Calculated properties

[PET-OMat-S (machine-learned potential)] BiNa3O4 (No. 65) (remark: without LO-TO splitting): highest Γ-point phonon frequency = 530 cm-1
[vdW-DF-C09] cubic CdRbCl3, in the unit cell of CsCdCl3 (remark: without LO-TO splitting): highest Γ-point phonon frequency = 245 cm-1
[LDA] PbCdSeTe (R3m), +0.8% uniaxial strain along [0001] (remark: without LO-TO splitting): highest Γ-point phonon frequency = 133 cm-1
[r²SCAN] ZrSn3C4 (P-43m) (remark: without LO-TO splitting): highest Γ-point phonon frequency = 701 cm-1